Simulation summary

Compound  Symmetry  Case  Method  Result
anglesite (PbSO4)  Pnma  (001) surface, ending in O over O and Pb, from the bulk band edges  r²SCAN  electron affinity 3.07 eV
silicon  -  complex formed by substitutional tin and substitutional tin (Sn_{Si}–Sn_{Si})  r²SCAN  lowest energy found relative to the nearest pair (charge 0, 3.85 Å apart) -0.05 eV; lowest energy found relative to the nearest pair (charge 0, 4.52 Å apart) -0.11 eV; lowest energy found relative to the nearest pair (charge 0, 5.45 Å apart) -0.09 eV
(012) CuBSeS surface  #24  terminated by S over Cu₂B₂Se₂, from the bulk band edges  r²SCAN  ionization potential 5.27 eV
ordered Ga₀.₂₅Al₀.₇₅N  #31  nitrogen antisite on the gallium site (N_{Ga})  r²SCAN with HSE06 band edges  transition level above valence band (+2/+1) 1.02 eV; transition level below conduction band (+2/+1) 3.94 eV; transition level above valence band (+1/0) 2.30 eV; transition level below conduction band (+1/0) 2.67 eV; transition level above valence band (0/-1) 2.45 eV; transition level below conduction band (0/-1) 2.51 eV
(100) CoCrSi surface  #62  terminated by Cr over Co  r²SCAN  work function 3.91 eV
CdSiN2  Pna21  (100) surface, ending in N over CdSi, from the bulk band edges  r²SCAN  ionization potential 5.51 eV
AgTi4(PO4)6  P-1  (001) surface, ending in Ti (out of TiO2) over 2 O (out of TiO2) and O  r²SCAN  moment within spheres of topmost atoms (Ag) 0.49 μB
CdMg₂S₃  #43  lithium-for-cadmium substitution (Li_{Cd})  r²SCAN with HSE06 band edges  zero phonon line (electron capture at charge 0) 2.53 eV; relaxation energy (electron capture at charge 0) 0.86 eV; mean phonon energy (electron capture at charge 0) 31 meV; lower bound on the Huang Rhys factor (electron capture at charge 0) 27.8; classical barrier to nonradiative capture (electron capture at charge 0) 0.82 eV; emission peak if radiative (electron capture at charge 0) 1.67 eV